Calculated properties

| crystal | symmetry | case | method | remark | result |
|---|---|---|---|---|---|
| a regular Si-O bond near the interface of amorphous SiO2 on amorphous InGaZnO4 (model 2) | - | 2.1 Å into the amorphous SiO2 from interface 1, total charge 0, reaction: Si-O + H2O → Si-OH + H-O | r²SCAN | one path at one site in one model; may include a change elsewhere in the stack; only H's modes are counted, with one too many at the saddle; not checked against measurements | ΔZPE of the forward barrier for H -0.029 eV; zero-point correction to the forward migration or reaction barrier for ²H -0.020 eV; zero-point energy correction to the reverse barrier for hydrogen -0.012 eV; ZPVE correction to the reverse reaction barrier with D -0.009 eV; ZPE correction to ΔE_rxn with ordinary hydrogen (protium) -0.017 eV; ΔE_ZPE (reaction, D) -0.012 eV |
| cubic BAs | F-43m | B-site Sb (Sb(B)), charge state +1, 1 unpaired electron, free-carrier scattering neglected, defect concentration 1 × 10²⁰ cm⁻³ | r2SCAN + T-matrix and Boltzmann transport | this method missed its lab check on dopants that give free carriers; leaves out scattering by the defect's spin or reorientation | average phonon-defect relaxation rate 1/τ at 1.5 THz, mass mismatch only 0.64 ns⁻¹; average phonon-defect relaxation rate 1/τ at 2 THz, mass mismatch only 2.7 ns⁻¹; average phonon-defect relaxation rate 1/τ at 3 THz, mass mismatch only 39 ns⁻¹; average phonon-defect relaxation rate 1/τ at 4 THz, mass mismatch only 130 ns⁻¹; average phonon-defect relaxation rate 1/τ at 6 THz, mass mismatch only 36 ns⁻¹; average phonon-defect relaxation rate 1/τ at 8 THz, mass mismatch only 52 ns⁻¹ |
| intact N2 molecule in the interstitial space of amorphous In–Ga–Zn oxide (In/Ga/Zn = 10/1/1) | - | charge 0, as an N2 molecule, with N bonded to In at 2.61 Å, In at 2.63 Å, and N bonded to Zn at 2.23 Å | r²SCAN | a learned potential made the glass | N–N bond length 1.096 Å; wavenumber of the highest harmonic normal mode of the defect in a frozen host 2356 cm^-1; mean q_Bader of that N -0.07 e |
| reaction MoO2Cl2(g) + 3 SiH4(g) → Mo(s) + SiCl2(g) + 2 SiH3OH(g) + 2 H2(g) | - | - | ωB97M-V with measured sublimation enthalpies | this method missed its lab check | reaction enthalpy at 298 K -2.76 eV |
| tetragonal Sc3MgRu2 | P4/mmm | - | PBEsol | not checked against measurements | SF, summed over both spins 25.6 Å⁻²; average carrier speed at the Fermi level 5.29 ×10⁵ m/s; density of states at the Fermi level 0.618 states/(eV atom) |
| InGaZnO4 (amorphous) | - | O atom (bonded to 1 In and 2 Ga; 3.19 Å from the defect) at an O vacancy holding one H (charge +1; as H on metal; the missing O was bonded to 2 In and 2 Zn; nearest metals In at 2.0 Å, Zn at 2.2 Å, Zn at 2.2 Å, In at 2.6 Å and Zn at 3.2 Å) | r²SCAN | not checked against measurements; a learned potential made the glass; without the cell's charged background, about 0.2 eV higher per unit of positive charge; with the core hole its sign may differ | initial-state contribution to the O 1s binding energy shift from the average over O atoms in the defect-free film -0.10 eV; initial-state O 1s core-level binding energy shift relative to the same atom in the defect-free structure 0.17 eV |
| gas-phase dissociative electron attachment e⁻ + iPr-fmd → (CH3)2CHNCH⁻ + NiPr | - | parent molecule: the neutral radical of the N,N'-diisopropylformamidinato ligand | PBE0-D3(BJ)//ωB97X-D3(BJ) | not checked against measurements | Eth (thermochemical, 0 K) 3.18 eV |
| amorphous indium gallium zinc oxide with an atomic ratio of In:Ga:Zn = 2:2:1 | - | O atom (bonded to 1 In, 1 Ga and 2 Zn at 1.84 to 2.39 Å), sample 4, generated by quenching, no defect introduced | r²SCAN | such values missed their lab check; a learned potential made the glass | ¹⁷O quadrupole coupling constant (C_Q) -3.15 MHz; EFG asymmetry parameter η 0.63 |
| amorphous In-Ga-O with In:Ga = 1:5 | - | Ga atom (bonded to 4 O; 3.64 Å from the defect) at an O vacancy holding two H (charge +2; as one H on metal and a hydroxyl; the missing O was bonded to 3 Ga; nearest metals Ga at 2.0 Å, Ga at 2.2 Å, Ga at 2.6 Å, Ga at 3.2 Å and Ga at 3.4 Å) | r²SCAN | such values missed their lab check; a learned potential made the glass | ⁷¹Ga NMR quadrupolar coupling parameter C_Q 12.5 MHz; EFG asymmetry parameter η 0.70 |
| β-Si3N4 | - | Si-site Ga (Ga(Si)), charge 0, spin 1/2, about Cs symmetry, nucleus: Si with 4 N at 1.73 to 1.74 Å, 3.35 Å from the atom with the most spin, mean of 4 alike | PBEsol on HSE06 geometries | the isotropic part lacks core polarization | isotropic part of the ²⁹Si hyperfine tensor 4.09 MHz; anisotropic ²⁹Si hyperfine constant b (A∥ = a + 2b) -0.36 MHz |
| initially bare TiN(100), then modified (added F: 5.6 per nm²) | - | recoil ejection of F from the surface, kick along the outward normal to the F atom, which has 1 F-Ti bond to the surface and is outermost, 0.71 nm² cell at 0 K, one trajectory after a recoil of 6.625 eV | r2SCAN molecular dynamics | the fragment may still share charge with the slab where its flight was stopped | peak pull-back force F_max(F) 3.60 eV/Å; displacement of F along the outward surface normal at the maximum restoring force 0.53 Å; emission angle with respect to the normal at the moment the fluorine escapes the surface 0 degrees; in-plane kinetic energy of F on leaving the surface 0.00 eV; slab kinetic energy at the moment of F escape 0.19 eV; largest slab-atom displacement at the moment the ejected F comes clear 0.13 Å |
| cubic Cu | Fm-3m | (7 7 -1) face, vicinal to (110), no surface reconstruction | PBEsol | not checked against measurements | work function 4.52 eV |
| hydroxylated anatase TiO2(001), with 4.7 terminal OH per nm² | - | N atom (in C8H25HfN4; bonded to 2 C and Hf; one of 2 alike) of reacted Hf(NMe2)4 (turned into C8H25HfN4 (with H from the slab, on O and Ti)), coverage 0.78 per nm² | PBEsol ΔSCF on r2SCAN+rVV10 geometries | its lab check passed, but had no case like this; the real surface's full reconstruction is left out; other products may be lower | N 1s XPS binding energy referred to the vacuum level of the surface before adsorption and calibrated to a single measured peak 403.11 eV |
| NiSi | Pnma | off-center H on Si's site | PBEsol + defect scattering theory | not checked against measurements | isotropic average of the dilute-limit defect resistivity per at.% 9.63 μΩ cm per at.% |
| alpha-Ge | - | B-O pair (B(Ge)–O(i)), at the measured lattice, charge -1, atom: B with 1 O at 1.37 Å and 3 Ge at 2.15 to 2.17 Å, part of the defect | HSE06 ΔSCF on r2SCAN geometries | such values missed their lab check, which had only other elements; one k-point can split like atoms by about 0.3 eV | B 1s core-level shift with respect to B_Ge in the -1 charge state 0.55 eV |
| cyclo[CH(CH2CH3)CH2CH2CH2CH2] adsorbed on Si-terminated NiSi2(111) | - | - | rev-vdW-DF2 | - | ΔE_ZPE,ads 0 eV; q_ads (Bader) -0.06 e; adsorption-induced work function change at a coverage of one adsorbate per 1.15 nm² -0.15 eV; top harmonic vibrational frequency of the adsorbed species 3005 cm^-1 |
| H2O + SiF(OH)2(OSiH3) reaction yielding SiH3(OH) + SiF(OH)3 in water | - | pure water as a continuum only, non-dissociated solutes at 1 mol/L | r2SCAN-D4/SMD//B3LYP-D4 | checked against only a few measurements | change in Gibbs energy on reaction at 25 °C 2.5 kJ mol⁻¹ |
| β-Ga2O3 | - | Ga-site B (B(Ga)), B shifted from the tet. Ga position on relaxation, uncharged, defect conc. 1E20 cm-3 | HSE06 (partly with r2SCAN force constants) + T-matrix and Boltzmann transport | the same calculation in r2SCAN missed its lab check; the longest shear waves are probably too slow | mode-averaged phonon-defect scattering rate at 1 THz with only the interatomic force constants (IFCs) perturbed 0.37 ns⁻¹ |
| α-cristobalite SiO2(101) with 4.9 F per nm², after replacing 1.2 O per nm² by 2 F each | - | reaction O(surface) + F2(g) → 2 F(surface) + 1/2 O2(g), 1.63 nm² cell | RPBE//r2SCAN+rVV10 | not checked against measurements | mean ΔE_rxn from zero up to this coverage -3.71 eV |
| the reaction Mo(N(CH3)2)2(NH)* → Mo(HN(CH3)2)(N(CH3)2)N* on Mo/N-terminated β-Mo2N(001) | - | - | optB88-vdW//rev-vdW-DF2 | the same calculation in rev-vdW-DF2 missed its lab check | activation energy from the adsorbed reactant 1.51 eV |
| gas-phase reaction CH2CHCHO → CH2CH + HCO | - | - | a collision-limit estimate on ωB97M-V//PBE0-D3(BJ) with Lindemann falloff | not checked against measurements | upper-limit log10 k (k in s⁻¹) at 300 °C with 100 Pa of N2 as bath gas -18.3 |
| hydrogenated amorphous silicon, with 10% H (modelled as H12Si108) | - | reaction Si-H + HF → Si-F + H2 of one molecule with one Si-H bond, at one 1.5 Å bond picked as typical, with the attacked Si bonded to H at 1.50, Si at 2.30, Si at 2.30 and Si at 2.36 Å, and the leaving H to 1 Si | r2SCAN on r2SCAN+rVV10 geometries | barely checked against measurements; a learned potential made the glass; some cells of the glass have a lower form; probably about 0.2 eV too low, to judge by coupled cluster on molecules | ΔE‡ (relative to the separated gas molecule and glass) 1.34 eV |
| tetragonal BaTiO3 | P4mm | Al on Ti's site, in the growth that favours it most, with chemical potentials relative to the elements of -7.01 eV for Al and -8.88 eV for Ti | r2SCAN with HSE06 band edges + a polaron self-interaction correction | the perfect host is probably unstable at 0 K; not checked against measurements | E_form at the VBM (q = 0) 1.64 eV |
| bare Mo(110) versus amorphous Si3N4 with 4.3 NH2 and 4.3 NH per nm² | - | initial uptake of MoO2Br2 after the inhibitor (dimethylamino)trimethylsilane (100 Pa; a layer with a one-molecule gap in each cell wherever it stays), precursor partial pressure 10 Pa | transition-state theory on r2SCAN+rVV10 (no better than guessing on published processes) | this method missed its lab check on sticking probabilities; first steps on ideal surfaces, not a film's selectivity; one patch of a glass that a learned potential made; the slab has a lower form; this approach missed its lab check on selectivity; uptake on Mo(110) may be too high | orders of magnitude by which uptake on Mo(110) is faster than on Si3N4 at 250 °C 0.0; orders of magnitude by which uptake on Mo(110) is faster than on Si3N4 at 400 °C 0.0; orders of magnitude by which uptake on Mo(110) is faster than on Si3N4 at 550 °C 0.2 |
| zinc-blende InAs | - | As-site Sn (Sn(As)), defect charge -1, concentration 1e20 cm⁻³, carrier-phonon scattering not included | HSE06 (partly with r2SCAN force constants) + T-matrix and Boltzmann transport | the same calculation in r2SCAN missed its lab check on dopants that give free carriers; the defect's scattering is probably a little low | κL at 200 K 28.4 W m-1 K-1; κL at 400 K 14.5 W m-1 K-1; κL at 600 K 9.49 W m-1 K-1 |
| Cl-passivated Si(110) | - | reaction PH3(g) + Cl* → PH2* + HCl(g) (exchange with a surface group; the two bonds swap partners) at a surface Si atom, 1.25 nm² supercell | transition-state theory on rev-vdW-DF2//r2SCAN+rVV10 | not checked against measurements; includes the strain of a crowded layer | log10 of the reaction rate per free site in s⁻¹ from the gas at 1 Torr and 400 °C -21.0; log10 of the reaction rate per free site in s⁻¹ from the gas at 1 Torr and 600 °C -15.8; log10 of the reaction rate per free site in s⁻¹ from the gas at 1 Torr and 800 °C -12.5; log10 of the reaction rate per free site in s⁻¹ from the gas at 1 Torr and 1000 °C -10.2 |
| free-standing (101) slab of tetragonal (P42/nmc) ZrO2 with 5 cation layers | - | planes indexed using lattice constants 3.6, 3.6, 5.2 Å, after adsorption of 4 H2O on each face of the 45 Å² cell | one-shot HSE06 on r2SCAN+rVV10 orbitals and geometries | the same calculation in r2SCAN+rVV10 missed its lab check | surface energy (mean of both faces, relative to the crystal and free H2O at 0 K) -0.17 J m⁻²; ΔE per adsorbed H2O with respect to the clean film (negative when adsorption is favored) -0.947 eV |
| paratellurite (TeO2) | - | Cl in an interstitial position (Cl(i)) | r²SCAN | - | nearest-neighbour Cl–O distance, charge state +1 1.73 Å; nearest-neighbour Cl–O distance, charge state -1 2.54 Å |
| amorphous In-Ga-Zn oxide (In:Ga:Zn = 4:2:3) | - | Zn atom (neighbours O at 1.87, 1.89 and 2.09 Å; nearest metal Ga at 2.97 Å; 2.06 Å from the defect) at an O vacancy (charge +1; the missing O was bonded to 1 In, 1 Ga and 2 Zn; nearest metals Ga at 1.7 Å, Zn at 2.1 Å, Zn at 2.2 Å, In at 2.4 Å and Zn at 3.5 Å) | r²SCAN | a learned potential made the glass; this form is never the stable one in HSE06 | integrated s spin density within the atom's PAW sphere 0.004 electrons; p spin population ρp inside the atom's PAW sphere 0.015 electrons; atomic d spin population ρd within the PAW radius 0.020 electrons |
| a-Al2O3 functionalized with OH at 7.2 groups/nm² | - | C atom (bonded to 3 H and F) of intact adsorbed CH3F, adsorbed at a surface density of 0.90 × 10¹⁴ per cm² | r2SCAN on r2SCAN+rVV10 geometries | one small patch, and a learned potential made the glass; the surface is metastable, as it has a lower form | ground-state Bader charge of C 0.41 e |
| cubic Rh | Fm-3m | antimony on the rhodium sublattice at the γus configuration for (111) slip by 1/6[11-2] | RPBE on r2SCAN geometries | not checked against measurements | E_seg at the site nearest the fault plane, negative for binding -0.188 eV |
| water-solvated [CeF4(H2O)4] complex | - | DD-8 geometry, singlet | ωB97M-V/SMD//B3LYP-D4 with no outer waters | - | IAO charge on Ce 1.35 e; average intrinsic atomic orbital (IAO) charge per F ligand -0.49 e; mean q_IAO per H₂O ligand 0.16 e; partial charge on the most positive H atom from intrinsic atomic orbital analysis 0.427 e |